Calculated properties

| Formula | Symmetry | Functional | Result |
|---|---|---|---|
| Cu2PdPt | Cmmm, no. 65 | r2SCAN | absorptive part ε2 of the interband dielectric function averaged from 800 to 2500 nm 33 |
| AlO8RbS2 | P-3m1, no. 164 | r2SCAN | mean Bader charge on rubidium atoms 0.92 e; mean Bader charge on aluminum atoms 2.65 e; mean Bader charge on sulfur atoms 4.18 e; mean Bader charge on oxygen atoms -1.49 e |
| S22Tm15 | C2/m, no. 12 | r2SCAN | elastic modulus c46 -6.7 GPa |
| Cl6FeRb2Sn | Immm, no. 71 | r2SCAN+U+rVV10 shifted to the HSE06 gap | RI at 589 nm (along a) 1.98; refractive index for 589 nm light polarised parallel to the b-axis 1.97; RI at 589 nm (along c) 1.96 |
| BiK9P4S16 | P2_12_12, no. 18 | r2SCAN+rVV10 | mean Bader charge on potassium atoms 0.83 e; mean Bader charge on bismuth atoms 1.42 e; mean Bader charge on phosphorus atoms 1.63 e; mean Bader charge on sulfur atoms -0.97 e |
| KBSe2 | R-3c | r2SCAN+rVV10 | K 3p orbital occupancy per atom 6.0; centroid of the occupied K 3p PDOS (E_VBM = 0) -13.32 eV; B 2p orbital occupancy per atom 2.3; Se 4p orbital occupancy per atom 4.5; centroid of the occupied Se 4p PDOS (E_VBM = 0) -2.29 eV |
| Rb2NaHgF6 | I4/mmm | r2SCAN | Vzz(Rb) 1.77 ×10²¹ V/m²; electric field gradient asymmetry η at the rubidium nucleus 0.00; absolute value of eQV_zz/h at the rubidium nucleus 5.71 MHz; highest nuclear quadrupole resonance frequency of rubidium 2.86 MHz; Vzz(Na) -1.07 ×10²¹ V/m²; electric field gradient asymmetry η at the sodium nucleus 0.00 |
| Au2O16S4Sr | C2/c, no. 15 | HSE06 | calculated E_gap 3.50 eV |
| Sc5PS5 | C2/m | r2SCAN | plasma energy ħω_p 3.67 eV; Fermi-surface rms average of vF 5.72 ×10⁵ m/s; ρ0 × λ 21.8 ×10⁻¹⁶ Ω m²; ħω_p,min 3.12 eV; maximum plasma energy ħω_p 4.02 eV; figure of merit ρλ along the optimal transport axis 18.7 ×10⁻¹⁶ Ω m² |
| C6H8Br2O2S | P-1, no. 2 | HSE06 | calculated E_gap 4.33 eV |
| CuIn2Pd5 | Pbam, no. 55 | r2SCAN | V/N 15.6 Å³/atom |
| Ca2N4Os | P2_1, no. 4 | r2SCAN | hole mass along an axis tilted 7° from [101] 4.3 m_e; mh* along b 6.2 m_e; hole mass along an axis tilted 16° from [10−1] 9.1 m_e |
| Na3Sr2UO6 | C2/m | HSE06 | calculated E_gap 3.98 eV |
| Ba2Co3Cu5O24Sr6 | P2, no. 3 | r2SCAN+U | Ba 5p orbital occupancy per atom 5.9; DOS-weighted average of E − EF over occupied Ba 5p states -9.77 eV; Cu 3d orbital occupancy per atom 8.9; DOS-weighted average of E − EF over occupied Cu 3d states -3.45 eV; Co 3d orbital occupancy per atom 6.7; DOS-weighted average of E − EF over occupied Co 3d states -5.34 eV |
| HfLiNO | P4/mmm, no. 123 | r2SCAN + SOC | spin-splitting energy ΔE (VB) 0.00 meV; coefficient α of the SOC-induced valence-band spin splitting 0.00 eV Å; spin splitting of the conduction band 0.00 meV; coefficient α of the linear-in-k spin splitting in the conduction band 0.00 eV Å |
| AuLa4Pd12 | Im-3m, no. 229 | r2SCAN | bulk modulus B0 122 GPa |
| Ba2Ca3Rh2 | C2/m, no. 12 | r2SCAN | ε2^inter(0.5 eV) 43; ε2^inter(0.75 eV) 26; ε2^inter(1 eV) 20; ε2^inter(1.25 eV) 17; ε2^inter(1.5 eV) 18; ε2^inter(2 eV) 16 |
| Ca2Ge4MnZn3 | P-4m2, no. 115 | r2SCAN | absolute value of eQV_zz/h at the manganese nucleus 19.4 MHz; highest nuclear quadrupole resonance frequency of manganese 5.83 MHz |
| Al4BaZn2 | Cmmm, no. 65 | r2SCAN | DOS at EF 0.37 per eV per atom |
| FePZr2 | P2_1/m, no. 11 | r2SCAN + SOC | magnetocrystalline anisotropy K 0.56 MJ/m³; E_MAE 0.24 meV per magnetic atom |
| Cu4Si | I4/m, no. 87 | r2SCAN | elastic modulus c16 -33.5 GPa |
| GdHgKTe3 | Cmcm, no. 63 | r2SCAN+rVV10 | largest on-site spin moment (sphere-integrated) 7.02 Bohr magnetons; total energy of the lowest non-AM ordering minus that of the lowest AM ordering -0.7 meV per magnetic atom |
| Nb3O24Sc11 | P1, no. 1 | GW (G0W0 from r2SCAN) | calculated direct gap Eg^dir 5.23 eV; Z factor at the valence band edge 0.76; renormalisation factor Z at the conduction-band minimum 0.78; calculated E_gap with SO coupling 5.18 eV; calculated smallest direct gap including spin–orbit coupling (SOC) 5.22 eV |
| K4NpPu3O8 | R-3m | r2SCAN+U | Js 0.37 T |
| As2BaRh5 | Immm, no. 71 | r2SCAN | plasma energy ħω_p 3.33 eV; Fermi-surface rms average of vF 4.08 ×10⁵ m/s; ρ0 × λ 19.7 ×10⁻¹⁶ Ω m²; ħω_p,min 2.96 eV; maximum plasma energy ħω_p 3.75 eV; figure of merit ρλ along the optimal transport axis 16.4 ×10⁻¹⁶ Ω m² |
| HfTaW | Imma, no. 74 | r2SCAN | mean Bader charge on hafnium atoms 1.37 e; mean Bader charge on tantalum atoms -0.13 e; mean Bader charge on tungsten atoms -1.25 e |
| Nb4Ru5Zn | P4/mmm | r2SCAN | DOS at EF 0.82 per eV per atom |
| TeTl | I4/mcm, no. 140 | r2SCAN+rVV10 | electronic density of states N(EF) with SO coupling 0.27 per eV per atom |
| BaInMg2Ni | P4/mmm, no. 123 | r2SCAN | ε2^inter(0.5 eV) 16; ε2^inter(0.75 eV) 14; ε2^inter(1 eV) 18; ε2^inter(1.25 eV) 16; ε2^inter(1.5 eV) 15; ε2^inter(2 eV) 22 |
| Sc3NiPd2Al3 | P-62m | r2SCAN | mean Bader charge on scandium atoms 1.58 e; mean Bader charge on nickel atoms -3.04 e; mean Bader charge on palladium atoms -2.27 e; mean Bader charge on aluminum atoms 0.95 e |
| Sr2ZnZrS5 | Cmc21 | r2SCAN | elastic modulus c11 127 GPa; elastic modulus c12 29.2 GPa; elastic modulus c13 29.7 GPa; elastic modulus c22 79.8 GPa; elastic modulus c23 40.2 GPa; elastic modulus c33 71.3 GPa |
| Li2Nd2Si3 | Cmcm | r2SCAN | ε2^inter(0.5 eV) 35; ε2^inter(0.75 eV) 28; ε2^inter(1 eV) 19; ε2^inter(1.25 eV) 16; ε2^inter(1.5 eV) 16; ε2^inter(2 eV) 23 |